With r2SCAN, we obtain for Ti5VSb2 (P-4m2) a ΔH_f of -0.4 eV atom⁻¹.